Calculated properties

LiMgSeH [R-3m] by PET-OMat-S (machine-learned potential) -> bulk modulus B0 28 GPa
VPtSSe3 [P3m1] by rVV10 (remark: doubtful: the cell is unstable against strain in DFT) -> bulk modulus B0 50 GPa